Computed values

At the ωB97X-D3(BJ) level, the gas-phase oxidative addition Rh(MeCp) + CH3CH2I → Rh(C2H5)(MeCp)I shows a net charge on the Rh atom in reactant 1 by Hirshfeld partitioning of 0.23 e, a length of the carbon–iodine bond that reacts in the second reactant of 2.13 angstrom, a Mayer bond index for the C-I bond that reacts in the second reactant of 1.03 and a Hirshfeld charge of the reacting C atom in the second reactant of -0.08 e.
According to r²SCAN+rVV10, an N dangling bond (backed by two Si) near the interface of Si3N4 on GaN(1-100) (3.4 Å into the amorphous Si3N4 from interface 2, total charge 0, reaction: N• + H2 → N-H + H) (remark: one path at one site in one model; the released atom ends up bonded, not free; more than one step, with one saddle converged; not checked against measurements) has an ETS relative to neutral DB + H2(g) of 0.43 eV.
At the LAK on r²SCAN geometries level, an O atom (bonded to 3 In and 1 Zn; 3.10 Å from the defect) at interstitial H (charge -1; as H on metal; nearest metals Zn at 2.0 Å, In at 2.0 Å, Zn at 2.0 Å, Zn at 2.3 Å and Zn at 3.1 Å) in amorphous In-Zn-O with In:Zn = 2:1 (remark: such values missed their lab check; a learned potential made the glass; it may ionize in a larger cell; usually not the lowest form at this charge) shows a ¹⁷O quadrupolar coupling constant C_Q of 1.67 MHz.
According to rev-vdW-DF2, the band of the antisymmetric Si-O stretch of O bonded to C and Si (mixed with the O-C stretch of CH3 bonded to O; one mode per cell) at the reacting site after the step Si-H* + SiPh(OMe)3 → Si-SiPh(OMe)2* + MeOH on Si(100)-(2×1), with one H on each dimer atom (1.2 nm² cell) (remark: not checked against measurements; the product may have lower forms) has an absolute IR intensity A per cell (E-field perpendicular to the surface) of 11 km/mol.
At the r²SCAN ΔSCF on r²SCAN+rVV10 geometries level, an N atom (bonded to 2 C and Hf; accepting an H bond from O; one of 3 alike) of intact adsorbed Hf(NMe2)4 on AlN(0001) slab with a mixed top termination of 75% Al–OH and 25% Al–H2O (areal coverage of 1.00 per square nanometer) (remark: not checked against measurements; the slab has an unscreened polarization field; the surface is metastable, as it has a lower form; at best metastable, as a reacted form is lower) shows a N 1s CLS vs. the N site with one Hf and 2 C as bonded neighbours in gas-phase TDMAHf of -0.38 eV, an initial-state N 1s CLS vs N bonded to 2 C and Hf in Hf(NMe2)4(g) of 0.52 eV and an electronic relaxation contribution to the nitrogen 1s core-electron binding energy shift relative to N bound to 2 C and Hf in gas-phase Hf[N(CH3)2]4 of -0.90 eV.
At the HISS level, a substitutional H on an O site in amorphous gallium tin oxide (Ga/Sn = 1/1) (averaged over sites, EF = CBM, ½O2 and ½H2 references) (remark: a learned potential made the glass; not checked against measurements; some of its traps are shallow in r2SCAN, and may ionise in a larger cell; at some sites another trap is over 1 eV lower) shows an energy required to form the defect in charge state -1 of 4.32 eV.
At the ωB97X-D3(BJ) level, the protolysis of Ta(N(CH3)2)5 by H2O2 in the gas phase, giving Ta(N(CH3)2)4(OOH) and HN(CH3)2 shows an activation entropy at 298 K and 1 bar relative to the separated reactants on the singlet surface of -186.4 J/(mol K) and a ZPVE term in the enthalpy barrier for the singlet channel with respect to infinitely separated reactants of 1.2 kJ mol⁻¹.
According to rev-vdW-DF2, the reaction Al(CH3CH(CH2)CH3)(iPr-amd)* → Al(iPr-amd)* + CH3CH(CH2)CH3* on Al-terminated Ni2Al3(10-11) (iPr-amd: N,N'-diisopropylacetamidinate) (remark: a much lower path may exist) has a d(Al–C) at the transition state for the bond being cleaved of 2.48 angstrom, a TS imaginary mode frequency with a frozen slab (absolute value) of 105 cm⁻¹, a total net Bader charge of the adsorbed species in the TS geometry of -0.43 e and an E_ZPE(TS) − E_ZPE(IS) of -0.01 eV.
At the PBE0-D3(BJ)//ωB97X-D3(BJ) level, the protolysis reaction Rh(CH2CHCH2)(CO)2(g) + CH3C(O)OH(g) → Rh(CH3C(O)O)(CO)2(g) + CH3CHCH2(g) (remark: the same calculation in ωB97M-V missed its lab check on activation energies; part of the path wasn't followed, so the barrier may be higher) shows a 298 K activation enthalpy for the singlet channel measured from the separated-reactant asymptote of 54.1 kJ mol⁻¹.
At the r²SCAN+rVV10 level, the etch step *NiBr + *Br → NiBr2(g) (the Ni is an adatom, and takes Br from the terrace) on NiAl(110) with 4.3 Br per nm² on its terrace (0.92 nm² cell) (remark: a structure isn't fully relaxed) shows a net Bader charge on the reacting Al atom at the saddle point of 1.79 e and a net Bader charge on the reacting Br atom at the saddle point of -0.67 e.
At the PBEsol ΔSCF on r²SCAN+rVV10 geometries level, a surface Zn atom (bonded to 4 O; 1.3 Å below the adsorbate-free surface's top heavy atom; one of 3 alike) beside intact adsorbed Si2H6 on hydroxyl-covered wurtzite-type ZnO(0001) bearing 5.6 bridge-bonded OH groups per square nanometer (areal coverage of 0.92 per square nanometer) (remark: its lab check passed, but had no case like this; the slab has an unscreened polarization field; the slab's own field lowers the top's lines by roughly 0.2 eV against the substrate's; its calibration, in a metal, may not carry over; at best metastable, as a reacted form is lower; a bond of the surface opens) shows a Zn 2p3/2 core ionization energy (relative to the vacuum level of the surface with no adsorbate, calibrated using one experimental peak) of 1024.61 eV.
According to HISS, Zn_Si near the interface of an a-SiO2 layer on a-InGaZnO4 (model #2) (site in the amorphous SiO2 film, 1.9 Å off interface 2, CN = 4 (O)) (remark: one site in one model; a metastable level in HSE06; includes a wider rearrangement of the stack; involves a charge at which the stack's own anions bond to each other; the same calculation in HSE06 missed its lab check) has a 0/-1 trap level above the valence band edge of amorphous InGaZnO4 of 2.50 eV.
According to r2SCAN, Ga-doped polar orthorhombic Hf0.25Zr0.75O2 (Pca2₁) with Ga on 12.5% of cation sites and charge-compensating vacancies on 3.12% of O sites (unstressed, disorder represented by a single Zr21Hf7Ga4O62 quasirandom cell) (remark: not checked against measurements; the polar phase is strongly distorted) has a mean high-frequency relative permittivity of 4.77.
At the LDA on r²SCAN+rVV10 geometries level, a shorted capacitor of tetragonal (P4mm) PbTiO3 (001) on SrO-ended SrRuO3(001) and under Ir(001) (film 17 cation planes thick, TiO2-terminated, cubic perovskite SrRuO3 and fcc Ir both strained to fit the film, abrupt interfaces and a single domain, polarized downward, reached by spontaneous polarization reversal from up) (remark: not checked against measurements; carriers spilled into the film in r2SCAN+rVV10, so barriers and fields reflect a pinned band edge, not the interface) shows an out-of-plane electric field in the film (negative when opposite to the polarization) of -1.8 MV/cm.
At the RPBE//rev-vdW-DF2 level, the reaction Si3H8* → SiH3SiH2* + SiH3* on Ru/Si-terminated CsCl-type RuSi(110) precovered with 2.1 tmm per nm² (0.97 nm² cell, tmm: trimethylenemethane) (remark: the barrier may be far too high, as the path may not begin at the reactant's lowest pose; the layer rearranges into a higher form than its reference, and a lower one may exist) shows an ETS relative to the gas-phase reactant of 0.05 eV.
According to r2SCAN, a nearest-neighbor V_N–P_Si pair in beta-silicon nitride (nitrogen site having 3 silicon neighbours, mean distance 1.74 Å, excess of spin-up over spin-down worth 0 μB at charge -2 and 1 μB at charge -3) (remark: it has rearranged away from the named sites; such energies were too low in their lab check) has a vertical emission energy for radiative electron capture at charge state -2 of 0.13 eV, a vertical photoionization energy for electron emission from charge state -3 of 2.71 eV, a vertical PL energy, valence band hole captured by the defect at q = -3 of 2.28 eV and an E_opt (vertical), hole photoionization to the valence band from charge -2 of 4.86 eV.
At the r²SCAN+rVV10 level, a shorted capacitor of wurtzite Al0.75Y0.25N (0001) between Zr-ended ZrB2(0001) electrodes (8 cation planes thick, ordered alloy with zigzag chains of the rarer cation, AlB2-type ZrB2 strained to fit the film, abrupt single-domain model, at the interface that the polarization points away from) (remark: not checked against measurements; the electrode is strained by up to 5.6%) shows an area-normalised count of contacts from film yttrium to electrode zirconium of 8.1 per nm², a shortest distance from a film yttrium atom to an electrode zirconium atom of 3.15 angstrom and a mean interfacial bond length between film Y and electrode Zr of 3.21 angstrom.
At the HSE06 level, a nearest-neighbor F_i–Mn_Ga pair in gallium(III) nitride (GaN) (charge 0, spin 3/2, about Cs symmetry, nucleus: F with 1 Mn at 1.82 Å and 2 Ga at 2.04 Å, part of the defect, 1.82 Å from the atom with the most spin) (remark: in a test radical the isotropic part was over 25% off the all-electron value) shows a ¹⁹F hyperfine A-tensor eigenvalue with the smallest absolute value of -7.02 MHz, a middle-magnitude ¹⁹F HFC tensor principal component of 19.7 MHz, a largest-magnitude principal value of the ¹⁹F hyperfine tensor of 30.4 MHz and a core-polarisation correction to a_iso(¹⁹F) of 7.14 MHz.
According to LAK on r²SCAN geometries, an O atom (bonded to 2 In and 2 Ga; 3.90 Å from the defect) at an O vacancy holding two H (charge +2; as one H on metal and a hydroxyl; the missing O was bonded to 2 In and 1 Zn; nearest metals In at 1.8 Å, Zn at 2.5 Å, Zn at 2.7 Å, In at 2.8 Å and Zn at 3.2 Å) in amorphous phase of In-Ga-Zn-O with 2:1:2 cation stoichiometry (remark: such values missed their lab check; a learned potential made the glass; the structure isn't a minimum in HSE06; includes a lasting rearrangement of the glass; the sign means little, as η is near 1) has a ¹⁷O quadrupolar coupling constant C_Q of 1.49 MHz.
According to rev-vdW-DF2, Mo(PF3)5 adsorbed on Mo(110) with an I precoverage of 3.4 nm⁻² (simulation cell of 1.75 nm² in the surface plane) (remark: an adsorbed state may be short-lived) has a net adsorbate charge (Bader partitioning of the electron density) of -2.08 e, a ΔΦ_ads of 0.66 eV and a highest harmonic wavenumber of the adsorbate of 839 cm⁻¹.
At the PBE0-D3(BJ)//ωB97X-D3(BJ) level, the reactant complex (RC) of the gas-phase OAT reaction Pt(CH3)2(CO) + N2O → PtO(CH3)2(CO) + N2 (spin singlet) (remark: not checked against measurements) shows a relative enthalpy at 298 K (vs. separated reactants) of -23.8 kJ mol⁻¹.
At the r²SCAN molecular dynamics level, the recoil ejection of Br from the surface of amorphous InGaZnO4 slab, bare before 3.4 HBr per nm² were added (outermost Br coordinated to 1 In of the surface, kicked straight out along the normal, lateral cell area 1.16 nm², 0 K) (remark: not checked against measurements; the fragment may still share charge with the slab where its flight was stopped; a learned potential made the glass) shows an outward E_kin of Br after escape (estimate for 4.614 eV recoil) of 0.17 eV.
According to LAK on r²SCAN geometries, an O atom (bonded to 2 In and 2 Zn; 3.65 Å from the defect) at interstitial H (charge +1; as a hydroxyl; nearest metals In at 2.4 Å, In at 2.4 Å, Ga at 2.4 Å, Zn at 2.6 Å and Zn at 3.2 Å) in amorphous In-Ga-Zn oxide (In:Ga:Zn = 3:1:2) (remark: such values missed their lab check; a learned potential made the glass; the sign means little, as η is near 1) has a ¹⁷O quadrupolar coupling constant C_Q of -0.81 MHz.
According to r2SCAN, interstitial I in TiC (Fm-3m) (most stable site, I takes a site of C and pushes that atom out, I next to 6 Ti and 13 C, host C displaced off the lattice sites) has a shortest iodine-titanium distance of 2.46 angstrom, a shortest iodine-carbon distance of 2.92 angstrom and an off-center displacement of I from the vacancy at the nearest ideal C site of 0.08 angstrom.
At the PBEsol level, orthorhombic antipolar HfO2 (space group No. 61, Pbca) containing gadolinium on 12.5% of its cation sites and charge-balancing oxygen vacancies on 3.12% of its O sites (Hf28Gd4O62 SQS supercell, one configuration, matched to the polar phase's (001) plane at 0% biaxial strain, own lowest-energy orientation) (remark: not checked against measurements) shows a min(apc, bpc, cpc) of 5.063 angstrom, a pseudocubic lattice parameter bpc, with apc ≤ bpc ≤ cpc of 5.108 angstrom and a longest pseudocubic lattice parameter of 5.250 angstrom.
According to ωB97M-V/SMD//B3LYP-D4, the aqueous cleavage of the Si-Cl bond of Si(SiH3)3-Cl (a cluster model of silicon after a halogen's etch) by acid hydrolysis with H3O⁺ (6 further explicit waters, etchant at 1 mol/L, direct path with no adduct) (remark: this method missed its lab check; probably too high, as the hydronium must stay beside the bond) has a Gibbs free energy barrier at 25 °C (largest rise from the reactants or any preceding minimum) of 47.4 kJ mol⁻¹, a lg(k/s⁻¹) per bond from Eyring theory at 25 °C and c(etchant) = 1 mol/L of 4.5 and a log k2 (Eyring, per bond, k2 in M⁻¹ s⁻¹, 25 °C, infinite dilution) of 4.5.
According to r2SCAN, iodine trapped by the aluminum vacancy in IrAl (Pm-3m, No. 221) (I with 8 Ir and 6 Al neighbors) (remark: the real crystal is probably full of vacancies, unlike this ideal one) has a shortest iodine-iridium distance of 2.72 angstrom, a shortest iodine-aluminum distance of 3.01 angstrom and an off-center displacement of I from the vacancy at the nearest ideal Al site of 0.00 angstrom.
At the optB86b-vdW on r²SCAN geometries level, the point defect Bi_Si in titanium monosilicide (TiSi) (Pnma, No. 62) (rich limits from the elemental reference phases or the onset of spontaneous vacancy formation, neglecting secondary compound phases) (remark: not checked against measurements) shows a Bi impurity formation energy in the Ti-rich limit, referenced to bulk Bi of 1.70 eV and a Bi impurity formation energy in the Si-rich limit, referenced to bulk Bi of 3.25 eV.
According to r2SCAN, a Zn atom (bonded to 4 O and 1 H; to 4 O without the defect; 1.97 Å from the defect) at an O vacancy holding one H (charge +1; as H on metal; the missing O was bonded to 2 Ga and 1 Zn; nearest metals Ga at 1.8 Å, Zn at 2.0 Å, Ga at 2.8 Å, Zn at 3.3 Å and Ga at 3.5 Å) in amorphous phase of In-Ga-Zn-O with 1:3:2 cation stoichiometry (remark: such values missed their lab check; a learned potential made the glass; includes a lasting rearrangement of the glass; the sign means little, as η is near 1) has a ⁶⁷Zn C_Q of -26.2 MHz and an asymmetry ηQ of the quadrupole coupling tensor of 0.91.
According to HSE06 ΔSCF on r²SCAN+rVV10 geometries, a Mo atom (in F5Mo; bonded to 5 F, and to O of the surface) of reacted MoF6 (split into F5Mo (on O and Sn) and F (on Sn)) on clean rutile SnO2(110) (areal coverage of 0.78 per square nanometer) (remark: not checked against measurements; other products may be lower; less sure, as electrons probably drifted into a level that the hole pulls down; less sure for a transition metal in a compound) has a Mo 3d5/2 core-level shift with respect to Mo bound to 6 F atoms in gaseous MoF6 of -2.92 eV.
According to PBEsol on HSE06 geometries, F on O's site next to interstitial F in monoclinic ZrO2 (P21/c) (charge +1, spin 1/2, on the O site with 3 Zr at a mean 2.09 Å, about C1 symmetry, nucleus: Zr with 7 O at 2.06 to 2.32 Å and 1 F at 2.18 Å, 2.24 Å from the atom with the most spin) (remark: the isotropic part is numerically unsure by about 3 MHz; the isotropic part lacks core polarization) has a ⁹¹Zr Fermi contact term A_iso of 2.12 MHz.
According to PBEsol on HSE06 geometries, Hf on Al's site next to Hf on Al's site in alpha-Al2O3 (R-3c) (charge +1, spin 1/2, about D3 symmetry, nucleus: Al with 6 O at 1.84 to 1.97 Å, 3.27 Å from the atom with the most spin, mean of 6 alike) (remark: the isotropic part lacks core polarization) has an a_iso(²⁷Al) of 0.60 MHz and a ²⁷Al anisotropic hyperfine constant b (A∥ = a + 2b) of 0.29 MHz.